| compound | case | theory | remark | result |
|---|---|---|---|---|
| amorphous HfF4 | ligand transfer F* + Al(C2H5)3 → C2H5* + AlF(C2H5)2, which hands C2H5 to a top Hf atom (originally bonded to 6 F), 1.39 nm² cell | HSE06-D3(BJ)//r2SCAN+rVV10 | not checked against measurements; one site of one small amorphous model | E_ads before reaction (negative = bound) -1.44 eV; net reaction energy including product desorption, relative to the separated reactants 0.14 eV; E(adsorbed products) − E(separated reactants) -1.85 eV; E_des(product) 1.99 eV |
| zinc on the hafnium site near the interface of a-HfO2 on a-InGa3Zn2O8 | 2.5 Å into the amorphous HfO2 from interface 2, at a site bonded to 6 O | DFT-HSE06 | one site in one model; this method missed its lab check | Fermi contact coupling of 17O at the atom carrying the most spin, charge state +3 -56.3 MHz |